Calculated properties

Calculations on the oxidative addition reaction IrCl(CO)2 + NH3 → IrH(NH2)Cl(CO)2 in the gas phase with PW6B95-D3(BJ)//ωB97X-D3(BJ) (remark: the same calculation in ωB97M-V missed its lab check on transition metals' reaction enthalpies) yield a reaction enthalpy at 298 K of -37.4 kJ/mol.

Calculations on the gas-phase reaction AlMe2(NEtMe) → AlMe2(NHMe) + C2H4 with r2SCAN-D4//PBE0-D3(BJ) (remark: not checked against measurements) yield a reaction enthalpy at 298 K of 80.4 kJ/mol.